Nb self-diffusion along the Σ3 (112)[1-10] symmetric tilt grain boundary in bcc Nb by DFT (r2SCAN) (remark: this method missed its lab check) => migration barrier of the Nb vacancy (along [1-10]) 0.61 eV, migration barrier of the Nb vacancy (along [11-1]) 0.40 eV, migration barrier of the Nb self-interstitial (along [11-1]) 0.00 eV